Within PBE0-D3(BJ)/SMD//B3LYP-D4 with no outer waters, the aqueous conversion of [Cd(C2O4)2(H2O)2]²⁻ (distorted octahedral, singlet, ligand bound by 4 carboxyl O) to [Cd(C2O4)2(H2O)3]²⁻ (octahedral, singlet, ligand bound by 3 carboxyl O) (balanced by liquid water; ligand, in any protonation state: oxalate) (remark: not checked against measurements) is found to have a standard Gibbs energy change (ΔG°, 25 °C) of 23.9 kJ mol⁻¹.

the aqueous conversion of [Hf(C2O4)2(OH)2(H2O)]²⁻ (pentagonal bipyramidal, singlet, ligand bound by 4 carboxyl O) to [Hf(C2O4)2(OH)2(H2O)2]²⁻ (dodecahedral, singlet, ligand bound by 4 carboxyl O) (balanced by liquid water; ligand, in any protonation state: oxalate) was studied in r²SCAN-D4/SMD//B3LYP-D4 with no outer waters (remark: not checked against measurements), where its standard Gibbs energy change (ΔG°, 25 °C) equals 23.6 kJ mol⁻¹.

the aqueous conversion of [VO(C2H3O2)(H2O)4]⁺ (distorted octahedral, doublet, ligand bound by 1 carboxyl O) to [VO(C2H3O2)(H2O)3]⁺ (square pyramidal, doublet, ligand bound by 1 carboxyl O) (balanced by liquid water; ligand, in any protonation state: acetate) was studied in ωB97M-V/SMD//B3LYP-D4 with no outer waters (remark: not checked against measurements), where its standard Gibbs energy change (ΔG°, 25 °C) equals 8.3 kJ mol⁻¹.

the aqueous conversion of [Cd(C3H2O4)(OH)(H2O)3]⁻ (distorted trigonal bipyramidal, singlet, ligand bound by 1 carboxyl O) to [Cd(C3H2O4)(OH)(H2O)2]⁻ (tetrahedral, singlet, ligand bound by 1 carboxyl O) (balanced by liquid water; ligand, in any protonation state: malonate) was studied in ωB97M-V/SMD//B3LYP-D4 with no outer waters (remark: not checked against measurements), where its standard Gibbs energy change (ΔG°, 25 °C) equals 0.3 kJ mol⁻¹.

Within ωB97M-V/SMD//B3LYP-D4 with no outer waters, the aqueous conversion of [Zn(C6H15NO3)(H2O)2]²⁺ (distorted octahedral, singlet, ligand bound by 3 alcohol OH and 1 amine N, protonated at coordinated alcohol O ×3) to [Zn(C6H15NO3)(H2O)3]²⁺ (octahedral, singlet, ligand bound by 2 alcohol OH and 1 amine N, protonated at alcohol O and coordinated alcohol O ×2) (balanced by liquid water; ligand, in any protonation state: triethanolamine) (remark: not checked against measurements) is found to have a standard Gibbs energy change (ΔG°, 25 °C) of 10.0 kJ mol⁻¹.

Within PBE0-D3(BJ)/SMD//B3LYP-D4 with no outer waters, the aqueous conversion of [Fe(C3H3O4)(H2O)5]⁺ (octahedral, quintet, ligand bound by 1 carboxyl O, protonated at carboxyl O) to [Fe(C3H3O4)(H2O)3]⁺ (trigonal bipyramidal, quintet, ligand bound by 2 carboxyl O, protonated at carboxyl O) (balanced by liquid water; ligand, in any protonation state: malonate) (remark: not checked against measurements) is found to have a standard Gibbs energy change (ΔG°, 25 °C) of 5.6 kJ mol⁻¹.

the aqueous conversion of [Ce(H3SiO4)2(OH)(H2O)4] (capped octahedral, doublet, ligand bound by 2 O, protonated at O ×6) to [Ce(H2SiO4)(H3SiO4)(H2O)4] (capped octahedral, doublet, ligand bound by 3 O, protonated at O ×5) (balanced by liquid water; ligand, in any protonation state: silicate) was studied in ωB97M-V/SMD//B3LYP-D4 with 12 explicit outer waters and a learned potential's vibrations (remark: not checked against measurements; unsure by about 10 kJ/mol), where its standard Gibbs energy change (ΔG°, 25 °C) equals 26.0 kJ mol⁻¹.

the aqueous conversion of [Mo(C6H4O2)(OH)2(H2O)2] (distorted octahedral, triplet, ligand bound by 2 phenolic O) to [MoO(C6H4O2)(H2O)3] (octahedral, singlet, ligand bound by 2 phenolic O) (balanced by liquid water; ligand, in any protonation state: catecholate) was studied in r²SCAN-D4/SMD//B3LYP-D4 with no outer waters (remark: not checked against measurements), where its standard Gibbs energy change (ΔG°, 25 °C) equals 45.3 kJ mol⁻¹.

the aqueous conversion of [Fe(C2H8N2)2(H2O)2]²⁺ (octahedral, quintet, ligand bound by 4 amine N) to [Fe(C2H8N2)2(H2O)2]²⁺ (octahedral, singlet, ligand bound by 4 amine N) (ligand, in any protonation state: ethylenediamine) was studied in PBE0-D3(BJ)/SMD//B3LYP-D4 with no outer waters (remark: not checked against measurements), where its standard Gibbs energy change (ΔG°, 25 °C) equals 97.6 kJ mol⁻¹.

the aqueous conversion of [Hg(C2H3O2)2(H2O)2] (distorted seesaw, singlet, ligand bound by 2 carboxyl O) to [Hg(C2H3O2)2(H2O)] (T-shaped, singlet, ligand bound by 2 carboxyl O) (balanced by liquid water; ligand, in any protonation state: acetate) was studied in ωB97M-V/SMD//B3LYP-D4 with no outer waters (remark: not checked against measurements), where its standard Gibbs energy change (ΔG°, 25 °C) equals -8.2 kJ mol⁻¹.

the aqueous conversion of [Bi(H3SiO4)(OH)(H2O)5]⁺ (distorted pentagonal bipyramidal, singlet, ligand bound by 1 O, protonated at O ×3) to [Bi(H3SiO4)(OH)(H2O)3]⁺ (square pyramidal, singlet, ligand bound by 1 O, protonated at O ×3) (balanced by liquid water; ligand, in any protonation state: silicate) was studied in ωB97M-V/SMD//B3LYP-D4 with no outer waters (remark: not checked against measurements), where its standard Gibbs energy change (ΔG°, 25 °C) equals -17.5 kJ mol⁻¹.

Within r²SCAN-D4/SMD//B3LYP-D4 with no outer waters, the aqueous conversion of [Ta(C6H12NO3)(OH)2] (distorted octahedral, singlet, ligand bound by 3 alcohol O and 1 amine N) to [Ta(C6H13NO3)(OH)3] (pentagonal bipyramidal, singlet, ligand bound by 2 alcohol O, 1 alcohol OH and 1 amine N, protonated at coordinated alcohol O) (balanced by liquid water; ligand, in any protonation state: triethanolamine) (remark: not checked against measurements) is found to have a standard Gibbs energy change (ΔG°, 25 °C) of 28.0 kJ mol⁻¹.

Within ωB97M-V/SMD//B3LYP-D4 with 12 explicit outer waters and a learned potential's vibrations, the aqueous conversion of [Ir(C2H7NO)(H2O)4]³⁺ (octahedral, singlet, ligand bound by 1 alcohol OH and 1 amine N, protonated at coordinated alcohol O) to [Ir(C2H7NO)(H2O)5]³⁺ (octahedral, singlet, ligand bound by 1 amine N, protonated at alcohol O) (balanced by liquid water; ligand, in any protonation state: ethanolamine) (remark: not checked against measurements; unsure by about 10 kJ/mol) is found to have a standard Gibbs energy change (ΔG°, 25 °C) of 4.0 kJ mol⁻¹.

Within LC-ωPBE-D3(BJ)/SMD//B3LYP-D4 with no outer waters, the aqueous conversion of [Zr(H3SiO4)(OH)2(H2O)3]⁺ (distorted octahedral, singlet, ligand bound by 1 O, protonated at O ×3) to [Zr(H3SiO4)(OH)2(H2O)5]⁺ (dodecahedral, singlet, ligand bound by 1 O, protonated at O ×3) (balanced by liquid water; ligand, in any protonation state: silicate) (remark: not checked against measurements) is found to have a standard Gibbs energy change (ΔG°, 25 °C) of 51.0 kJ mol⁻¹.

the aqueous conversion of [Bi(NH2OH)2(H2O)6]³⁺ (distorted dodecahedral, singlet, ligand bound by 2 O on N, protonated at amine N ×2) to [Bi(NH2OH)2(H2O)5]³⁺ (capped trigonal prismatic, singlet, ligand bound by 2 O on N, protonated at amine N ×2) (balanced by liquid water; ligand, in any protonation state: hydroxylamine) was studied in PBE0-D3(BJ)/SMD//B3LYP-D4 with no outer waters (remark: not checked against measurements), where its standard Gibbs energy change (ΔG°, 25 °C) equals -5.8 kJ mol⁻¹.

Within ωB97M-V/SMD//B3LYP-D4 with no outer waters, the aqueous conversion of [Ti(C2O4)3]²⁻ (distorted octahedral, singlet, ligand bound by 6 carboxyl O) to [Ti(C2O4)3(H2O)]²⁻ (capped octahedral, singlet, ligand bound by 6 carboxyl O) (balanced by liquid water; ligand, in any protonation state: oxalate) (remark: not checked against measurements) is found to have a standard Gibbs energy change (ΔG°, 25 °C) of 30.4 kJ mol⁻¹.